First-principles data

When a sheet of Ge2SSe (space group Pmc21, No. 26) (2 monolayers) is calculated with DFT-LDA (remark: doubtful), the CBM depth below vacuum is 3.75 eV. We ran GGA-PBE on the vanadium cobalt nickel silicide VCo2NiSi2 (space group Pmn21, No. 31) and found that its cell parameter a is 3.638 Å, its b-axis length is 5.671 Å, its unit-cell parameter c is 6.839 Å, its density is 6.678 g cm⁻³, its average nearest-neighbor distance ⟨dNN⟩ is 2.324 Å and its minimum atomic pair distance r_min is 2.235 Å. When Cd5Se2Te3 (space group Cm, No. 8) is calculated with GGA-PBE, the volume per atom is 33.6 Å³/atom. We ran r²SCAN on a sheet of hafnium zirconium selenide Hf3ZrSe8 and found that its ionisation energy is 5.96 eV. We ran GGA-PBEsol on Ni2As (space group P-62m) and found that its volume per atom is 12.1 Å³/atom. Measurements on AlAs (F-43m) find a band gap of 2.17 eV (indirect, approximate). We ran GGA-PBEsol on cubic aluminium arsenide and found that its computed energy band gap is 1.35 eV. We ran WC on intermetallic BaCa (space group Pm-3m, No. 221) and found that its computed energy band gap is 0.00 eV. We ran AM05 on a sheet of GeSb2Se4 (space group R3m, No. 160) (1 monolayer) (remark: doubtful) and found that its ionisation energy is 4.81 eV. We ran PBEsol+D3(BJ) on a (010)-oriented cotunnite-type calcium dihydride surface (space group Pnma, No. 62) (thickness t = 7.1 Å) and found that its ionisation energy is 4.35 eV. We ran GGA-PBEsol on the (11-20) surface of HfZrCN (space group P3m1) (9.6 Å film) and found that its average nearest-neighbor distance ⟨dNN⟩ is 2.181 Å, its z_max − z_min of the slab's atomic positions is 7.957 Å and its minimum atomic pair distance r_min is 2.077 Å. We ran GGA-PBE on the (11-20) surface of LaLuO3 (lanthanum lutetium oxide) (space group P3m1, No. 156) (thickness t = 5.6 Å) and found that its ionisation energy is 4.13 eV. When the (100) surface of lead strontium niobium oxide PbSrNb2O6 (space group I-42m, No. 121) (thickness t = 8.6 Å) is calculated with SevenNet-0 (machine-learned potential), the γ_surf is 0.71 J/m^2. We ran GGA-PBEsol on the (100) surface of Ti2Co4AgAl (space group Cmmm) (6.0 Å film) and found that its computed energy band gap is 0.00 eV. We ran PBE0@PBE on a (0001) film of SiO2 (about 9 Å thick, with Se for the outermost O) and found that its ionisation energy is 7.57 eV. When the (001) surface of rock-salt TiC (space group Fm-3m) (10.8 Å film) is calculated with GGA-PBE, the average nearest-neighbor distance ⟨dNN⟩ is 2.127 Å, the z_max − z_min of the slab's atomic positions is 8.744 Å and the minimum atomic pair distance r_min is 2.082 Å. We ran mBJ on B substituting for C in AuAlC2N4 (space group C2/m) (16.7% B) (remark: doubtful) and found that its total magnetic moment per cell is 0.037 μB and its largest local magnetic moment (spin contribution) is 0.008 μB. We ran GGA-PBE on the cobalt platinum silicide CoPt2Si6 (space group Immm, No. 71) and found that its DOS within ~0.4 eV of EF is 0.189 states/eV per atom. As measured, GaAs (F-43m) has a bulk modulus of 75.4 GPa (298 K, adiabatic). When zinc blende gallium(III) arsenide (space group F-43m, No. 216) is calculated with GGA-PBEsol, the bulk elastic modulus is 69 GPa. We ran GGA-PBE on a P_N center (next to 4 Hf and 2 Zr) in hafnium zirconium nitride HfZrN2 (space group P-1, No. 2) (substituted fraction x = 1/16) (remark: doubtful) and found that its energy of substitution is 2.91 eV. When a (100)-oriented intermetallic AgCu2Sn surface (space group Pmn21, No. 31) (thickness t = 4.4 Å) is calculated with r²SCAN (remark: doubtful: it includes the strain energy of another functional's geometry), the γ_surf is 0.80 J/m^2. Experimentally, bulk C (diamond, Fd-3m) has a band gap of 5.4 eV (0 K). When the (110) surface of C (carbon) (space group Fd-3m, No. 227) (8.8 Å layer with hydrogen surface passivation) is calculated with HSE06@PBE, the computed energy band gap is 2.84 eV. When the (110) surface of HfZrO4 (hafnium zirconate) (space group I41/a, No. 88) (thickness t = 7.1 Å) is calculated with GGA-PBE, the CBM depth below vacuum is 2.50 eV. We ran GGA-PBE on Cd2Hg2SSe3 (space group Pm, No. 6) and found that its formation energy is -0.43 eV/atom. We ran optB88-vdW on the sodium lithium tantalum oxide NaLiTa2O6 (space group R3, No. 146) and found that its hole effective mass (harmonic mean over directions) is 2.518 mₑ.